DFT results

[transition-state theory on HSE06-D3(BJ)//r2SCAN+rVV10] NH₂/NH-terminated amorphous Si₃N₄ (4.3 NH₂/nm², 4.3 NH/nm²), MoCl5 adsorbed on a full inhibitor layer of phenol (bound by phenol → C6H5O* + H*; 1.7 per nm²), slab cell with a surface area of 1.16 nm² (remark: not checked against measurements; one patch of a glass that a learned potential made; the slab has a lower form; with estimated vibrations): Arrhenius activation energy of molecular desorption (400 °C) = 1.71 eV, log10 of the rate constant of molecular desorption in s⁻¹ (250 °C) = 2.7, log10 of the rate constant of molecular desorption in s⁻¹ (400 °C) = 6.4, log10 of the rate constant of molecular desorption in s⁻¹ (550 °C) = 8.7
[optB88-vdW//r2SCAN+rVV10] a-HfO₂ slab with 6.7 surface OH per nm², tetraisopropoxohafnium adsorbed, slab cell with a surface area of 2.39 nm² (remark: not checked against measurements; one patch of a glass that a learned potential made): molecular adsorption energy (negative if bound) = -3.36 eV
[transition-state theory on rev-vdW-DF2//r2SCAN+rVV10] OH-terminated wz-CoO(0001), 5.7 bridge-bonded OH per nm², a model for cobalt's native oxide, reaction [C4H10O3P]* + Ru(tmm)(CO)3 → [C4H10O3P]Ru(tmm)(CO)2* + CO (Ru(tmm)(CO)3 = tricarbonyl(trimethylenemethane)ruthenium) at a full inhibitor layer of butylphosphonic acid (bound by BuPO3H2 → PC4H10O3* + H*; 2.8 per nm²), 1.40 nm² periodic slab, gas held at 10 Pa (remark: not checked against measurements; an unconfirmed saddle; this method nearly closes the oxide's gap; with estimated vibrations): log10 of the net rate per site in s⁻¹, ignoring competing reactions (150 °C) = -17.0, log10 of the net rate per site in s⁻¹, ignoring competing reactions (250 °C) = -13.9, log10 of the net rate per site in s⁻¹, ignoring competing reactions (350 °C) = -11.7
[optB88-vdW//r2SCAN+rVV10] clean tungsten (110) surface, reaction Hf(NMe2)4 → C8H23HfN4* + H* (by C-H scission; Hf(NMe2)4 = tetrakis(dimethylamido)hafnium) at a full inhibitor layer of tris(dimethylamino)(methyl)silane (bound by SiMe(NMe2)3 → SiC5H15N2* + C2H6N*; 1.3 per nm²), less one molecule per cell,, slab cell with a surface area of 1.48 nm² (remark: not checked against measurements): transition-state energy (relative to the separated reactants) = -1.30 eV, activation barrier (from the adsorbed state) = 0.40 eV, shift of the transition-state energy by the inhibitor (inhibited less uninhibited surface, each at its best site) = 1.63 eV, reaction energy (from the separated reactants to the adsorbed products) = -2.21 eV
[transition-state theory on r2SCAN+rVV10] clean cobalt (0001) surface, trimethoxy(propyl)silane adsorbed, slab cell with a surface area of 1.47 nm²: Arrhenius activation energy of molecular desorption (250 °C) = 1.42 eV, log10 of the prefactor of molecular desorption in s⁻¹ (250 °C) = 19.9, log10 of the rate constant of molecular desorption in s⁻¹ (150 °C) = 2.9, log10 of the rate constant of molecular desorption in s⁻¹ (250 °C) = 6.2, log10 of the rate constant of molecular desorption in s⁻¹ (350 °C) = 8.4, log10 of the rate constant of molecular desorption in s⁻¹ (450 °C) = 9.9
[r2SCAN+rVV10] clean molybdenum (110) surface, H2 adsorbed on a full inhibitor layer of HCOOH (bound by HCOOH → CHO2* + ½ H2; 7.2 per nm²), slab cell with a surface area of 1.54 nm²: shortest distance from the molecule's H to the surface's O = 2.59 Å, net Bader charge of the adsorbed molecule = 0.00 e
[optB88-vdW//r2SCAN+rVV10] hydroxylated monoclinic ZrO2(-111), with 4.5 bridging OH per nm², carrying the product of O-H* + Mo(NMe2)4 → O-Mo(NMe2)3* + HNMe2, reaction Mo(NMe2)3* + H2 → MoH(NMe2)2* + HNMe2 (with further changes of bonds), slab cell with a surface area of 1.33 nm² (remark: not checked against measurements; a structure isn't fully relaxed; other bonds change too; the precursor's own reaction is doubtful): desorption energy of the gaseous product = 0.63 eV
[optB88-vdW//r2SCAN+rVV10] clean copper (111) surface, reaction C5H9O2* → C5H9O* + O* at a full inhibitor layer of pivalic acid (bound by tBuCOOH → C5H9O2* + ½ H2; 3.4 per nm²), slab cell with a surface area of 1.48 nm² (remark: r2SCAN+rVV10 missed its lab check on layers' densities and losses): activation barrier = 1.86 eV
[rev-vdW-DF2//r2SCAN+rVV10] a-Al₂O₃ slab with 7.2 surface OH per nm², MoOF4 adsorbed on a full inhibitor layer of acetylacetone (enol) (bound by Hacac + OH* → C5H7O2* + H2O; 3.6 per nm²), slab cell with a surface area of 1.11 nm² (remark: not checked against measurements; one patch of a glass that a learned potential made; the slab has a lower form): molecular adsorption energy (negative if bound) = -0.54 eV
[transition-state theory on ωB97M-V//r2SCAN+rVV10] amorphous Si2N2O with 1.7 NH2, 3.4 OH and 3.4 NH per nm², reaction N-H* + Hf(MeCp)2Me(OMe) → N-Hf(MeCp)2Me* + MeOH (Hf(MeCp)2Me(OMe) = methoxo(methyl)bis(methylcyclopentadienyl)hafnium), 1.18 nm² cell, gas at 10 Pa (remark: r2SCAN+rVV10 missed its lab check on sticking probabilities; its edge-sharing tetrahedra may be unusually reactive; one patch of a glass that a learned potential made; the slab has a lower form; with estimated vibrations): log10 of the net rate per site in s⁻¹, ignoring competing reactions (150 °C) = -5.9, log10 of the net rate per site in s⁻¹, ignoring competing reactions (250 °C) = -5.5, log10 of the net rate per site in s⁻¹, ignoring competing reactions (350 °C) = -5.2, log10 of the net rate per site in s⁻¹, ignoring competing reactions (450 °C) = -5.0
[r2SCAN+rVV10] clean TiN(100) surface, reaction [C3H4F3S]* + Ru(tmm)(CO)3 → [C3H4F3S]Ru(tmm)(CO)2* + CO (Ru(tmm)(CO)3 = tricarbonyl(trimethylenemethane)ruthenium) at a full inhibitor layer of CF3C2H4SH (bound by CF3C2H4SH → C3H4SF3* + ½ H2; 5.6 per nm²), slab cell with a surface area of 1.78 nm² (remark: not checked against measurements; from a constrained structure, not a true saddle): transition-state energy (relative to the separated reactants) = 7.73 eV, activation barrier (from the adsorbed state) = 8.03 eV
[RPBE//r2SCAN+rVV10] bare TiSi₂(001) in the C54 phase, reaction C2H5O* → C2H4 + OH* at a full inhibitor layer of ethanol (bound by EtOH → C2H5O* + H*; 5.1 per nm²), slab cell with a surface area of 1.57 nm² (remark: r2SCAN+rVV10 missed its lab check on layers' densities and losses; a lower path may exist; the slab has a lower form): activation barrier = 2.09 eV
[transition-state theory on r2SCAN+rVV10] distorted cubic TaN(100), bare, reaction SiMe3(NMe2) → C5H14NSi* + H* (by C-H scission, on the surface's metal atoms; SiMe3(NMe2) = (dimethylamino)trimethylsilane), 1.54 nm² periodic slab, gas held at 10 Pa (remark: this method missed its lab check on sticking probabilities; a structure isn't fully relaxed; the ideal slab's distortion is peculiar to this cell): log10 of the net rate per site in s⁻¹, ignoring competing reactions (150 °C) = 4.3, log10 of the net rate per site in s⁻¹, ignoring competing reactions (250 °C) = 3.9, log10 of the net rate per site in s⁻¹, ignoring competing reactions (350 °C) = 2.9, log10 of the net rate per site in s⁻¹, ignoring competing reactions (450 °C) = 2.1
[optB88-vdW//r2SCAN+rVV10] NH₂-functionalized α-cristobalite SiO₂(101) (4.9 groups nm⁻²), reaction Ru(tmm)(CO)3 → Ru(tmm)(CO)2* + CO (Ru(tmm)(CO)3 = tricarbonyl(trimethylenemethane)ruthenium), slab cell with a surface area of 1.63 nm² (remark: r2SCAN+rVV10 missed its lab check on barriers; a lower path may exist; the slab has a lower form; the surface is metastable, as it has a lower form): activation barrier (from the adsorbed state) = 1.48 eV, transition-state energy (relative to the separated reactants) = 0.79 eV
[transition-state theory on rev-vdW-DF2//r2SCAN+rVV10] amorphous MoO3 with 4.1 OH per nm² (a model of molybdenum's native oxide), carrying the product of O-H* + Ru(EtCp)2 → O-Ru(EtCp)* + EtCpH, reaction Ru(EtCp)* + H2 → RuH(EtCp)* + H* (with that H on an atom that held the fragment), 1.46 nm² periodic slab, gas held at 10 Pa (remark: not checked against measurements; from a constrained structure, not a true saddle; its electronic state is in doubt; one patch of a glass that a learned potential made; the product can fall back, so it assumes a further step that takes 1 s; the reference surface relaxed to a lower form; with estimated vibrations): log10 of the net rate per site in s⁻¹, ignoring competing reactions (150 °C) = -12.1, log10 of the net rate per site in s⁻¹, ignoring competing reactions (250 °C) = -11.8, log10 of the net rate per site in s⁻¹, ignoring competing reactions (350 °C) = -11.5, log10 of the net rate per site in s⁻¹, ignoring competing reactions (450 °C) = -11.4
[r2SCAN+rVV10] amorphous Ta₂O₅ at 4.7 OH·nm⁻² bearing the O-Mo(PhEt)(PhEt·H)* species left when Mo(PhEt)2 reacts with O-H* and the H goes onto one ethylbenzene ring, reaction Mo(PhEt)(PhEt·H)* + H2 → MoH(PhEt)(PhEt·H)* + H* (with that H on an atom that held the fragment), slab cell with a surface area of 1.27 nm² (remark: not checked against measurements; a higher saddle may lie on the way; a lower path may exist; includes a rearrangement of the surface; one patch of a glass that a learned potential made; the adsorbed and transition states count from slightly different forms of the surface; the precursor's own reaction is doubtful; the reference surface isn't in its lowest form; the slab has a lower form; the surface rearranged as it relaxed): activation barrier (from the adsorbed state) = 1.36 eV
[transition-state theory on optB88-vdW//r2SCAN+rVV10] Si(100)-(2×1), with one H on each dimer atom, carrying the product of Si-H* + MoO2Cl2 → Si-MoO2Cl* + HCl (with one of its O inserted into a bond of the surface), reaction MoOCl(μ-O)* + H2 → MoHO(μ-O)* + HCl, 1.18 nm² periodic slab, gas held at 10 Pa (remark: not checked against measurements; a barrierless path may exist; a lower path may exist; a spin crossing wasn't calculated; a structure isn't fully relaxed; the precursor's own reaction is doubtful): log10 of the net rate per site in s⁻¹, ignoring competing reactions (150 °C) = -14.5, log10 of the net rate per site in s⁻¹, ignoring competing reactions (250 °C) = -10.7, log10 of the net rate per site in s⁻¹, ignoring competing reactions (350 °C) = -8.2, log10 of the net rate per site in s⁻¹, ignoring competing reactions (450 °C) = -6.4
[optB88-vdW//r2SCAN+rVV10] clean ruthenium (0001) surface, reaction Ru(acac)2(CO)2 → Ru(acac)(CO)2* + acac* (Ru(acac)2(CO)2 = bis(acetylacetonato)dicarbonylruthenium) at a full inhibitor layer of butanethiol (bound by BuSH → C4H9S* + ½ H2; 5.7 per nm²), less one molecule per cell,, slab cell with a surface area of 1.57 nm² (remark: not checked against measurements; from a constrained structure, not a true saddle): transition-state energy (relative to the separated reactants) = 3.45 eV, activation barrier (from the adsorbed state) = 4.52 eV, shift of the transition-state energy by the inhibitor (inhibited less uninhibited surface, each at its best site) = 6.06 eV
[transition-state theory on optB88-vdW//r2SCAN+rVV10] OH-terminated disordered RuO₂ layer on Ru(0001) at 3.8 OH/nm², modelling native ruthenium oxide, reaction C2H3O2* → CH3* + CO2 at a full inhibitor layer of acetic acid (bound by AcOH + OH* → C2H3O2* + H2O; 3.8 per nm²), slab cell with a surface area of 1.57 nm² (remark: r2SCAN+rVV10 missed its lab check on layers' densities and losses; its electronic state is in doubt; one patch of a glass that a learned potential made): Arrhenius activation energy of desorption of the gaseous product (250 °C) = 0.57 eV, log10 of the rate constant of desorption of the gaseous product in s⁻¹ (250 °C) = 9.8
[transition-state theory on r2SCAN+rVV10] NiSi(010) (bare, space group Pnma, shortest axis b), reaction [C4H9S]* + Ru(EtCp)2 → EtCp* + [C4H9S]Ru(EtCp) (Ru(EtCp)2 = bis(ethylcyclopentadienyl)ruthenium) at a full inhibitor layer of butanethiol (bound by BuSH → C4H9S* + H*; 4.4 per nm²), 1.13 nm² periodic slab, gas held at 10 Pa (remark: not checked against measurements; from a constrained structure, not a true saddle; the slab has a lower form; with estimated vibrations): log10 of the prefactor of the reaction from the adsorbed state in s⁻¹ (250 °C) = 13.0, log10 of the rate constant of the reaction from the adsorbed state in s⁻¹ (250 °C) = -39.8